AK13 predicts that Li₄SO₃H₄ [Pm] has a mean electronic relative permittivity of 2.337 and a long-wavelength refractive index (mean over directions) of 1.529.
DFT (PBEsol) gives RbNaPtC₆N₆ [P312] a mean electronic relative permittivity of 2.375, a long-wavelength refractive index (mean over directions) of 1.541 and a birefringence (extraordinary less ordinary index) of 0.028.
DFT (PBEsol) gives MgLi2SiSeS3 [Cm] a mean electronic relative permittivity of 4.525 and a long-wavelength refractive index (mean over directions) of 2.127.
DFT (PBEsol) predicts that Zn₂GaPN₄ [Pmn2₁] has a mean electronic relative permittivity of 5.503 and a long-wavelength refractive index (mean over directions) of 2.346.
r2SCAN+D3(BJ)-ATM gives ordered SrIn₀.₅Ga₁.₅O₄ [R-3m] a mean electronic relative permittivity of 3.825 and a long-wavelength refractive index (mean over directions) of 1.956.
DFT (PBEsol) predicts that LiI [P63mc] has a mean electronic relative permittivity of 3.289, a long-wavelength refractive index (mean over directions) of 1.814 and a birefringence (extraordinary less ordinary index) of 0.013. Experimentally, LiI (Fm-3m) has a refractive index of 1.96 (298 K, Eu-activated). Experimentally, LiI (phase not stated) has an electronic permittivity of 3.8 (4 K).
DFT (PBEsol) predicts that Yb₄H₄Br₃Cl [I4mm] (remark: doubtful) has a mean electronic relative permittivity of 7.063 and a long-wavelength refractive index (mean over directions) of 2.658.
EV93 predicts that Bi2S2Se [Immm] (remark: doubtful) has a mean electronic relative permittivity of 13.75 and a long-wavelength refractive index (mean over directions) of 3.708.
DFT (PBEsol) predicts that zinc telluride [F-43m] (remark: doubtful) has a mean electronic relative permittivity of 9.081 and a long-wavelength refractive index (mean over directions) of 3.014. When it is measured, the electronic permittivity is 7.3 (zincblende) and the refractive index is 2.8 (zincblende, at 1030 nm).
HLE16 gives In₃AlGa₂P₆ [Cm] a mean electronic relative permittivity of 8.126 and a long-wavelength refractive index (mean over directions) of 2.851.
DFT (PBEsol) predicts that Cs3K3H4F2 [C2] has a mean electronic relative permittivity of 2.788 and a long-wavelength refractive index (mean over directions) of 1.670.
DFT (PBEsol) gives scandium arsenate [Cmcm] a mean electronic relative permittivity of 3.799 and a long-wavelength refractive index (mean over directions) of 1.949.